DFT results

compound, space group, system, method, remark, result
In2Al3As4Sb, R3m, "(11-20) surface, 4.2 Å film", PBEsol, -, computed minimum direct band gap 1.754 eV
zinc-blende AlP, F-43m, -, GFN1-xTB (tight binding), -, V/N 21.5 Å^3/atom
(110) zincblende MgTe surface, -, d_slab = 16.1 Å, rSCAN, -, electron affinity χ 3.23 eV
Sb2S3, R-3m, "free-standing 2D crystal, thickness 1 layer", rev-vdW-DF2, -, electron affinity χ 5.32 eV
ordered GaSb0.75As0.25, P-43m, -, PBE, -, mass per unit volume 5.259 g cm⁻³; average nearest-neighbor distance 2.596 Å; cell parameter a 6.101 Å; average nearest-neighbor distance around As (CN = 4) 2.549 Å; average nearest-neighbor distance around Sb (CN = 4) 2.674 Å
MoGeSi, Cmmm, "(010) surface, 8.1 Å film", PBE, -, surface energy σ 1.60 J m-2
Sc6Ga3YN10, Pm, -, AM05, doubtful: it includes the strain energy of another functional's geometry, formation energy -1.51 eV/atom
ordered Si1.5Ge0.5C, I-4m2, -, PBE, -, incompressibility 147 GPa
ordered Hf2ZrAl0.25Ga0.75, Fmm2, -, LDA, doubtful: the cell and its end members may not have kept one structure, mixing energy relative to Hf2ZrAl and Hf2ZrGa in the Pmm2 structure 0.151 meV atom⁻¹
Cu3Zn2Ca, Cmmm, -, revPBE, doubtful: it includes the strain energy of another functional's geometry, formation energy -0.16 eV/atom
Mg3AsBi, Pm, -, PET-MAD-S 1.6 (machine-learned potential), -, V/N 27.1 Å^3/atom
ordered In0.5Ga0.5Sb, P3m1, -, SevenNet-0 (machine-learned potential), without LO-TO splitting, highest optical phonon frequency at Γ 171 cm-1
Al2CuNi, P2/m, "Zn-on-Al substitution (Zn_Al) (next to 6 Al, 2 Cu and 4 Ni), 1/16 substitution", r²SCAN, -, density of states within about 0.4 eV of the Fermi energy 0.343 states/eV per atom
LiGeNbO5, Pnma, "neutral Li-on-Nb antisite, 32-atom cell, from the pure elements", MACE-MPA-0+D3(BJ) (machine-learned potential), -, defect formation enthalpy ΔH_f 10.93 eV
(110) Al2YN3 surface, Cmc21, d_slab = 15.0 Å, PBEsol, -, surface energy σ 1.73 J m-2
TiSc2SiO7, Cm, -, PBEsol, doubtful: it includes the strain energy of another functional's geometry, formation energy -3.34 eV/atom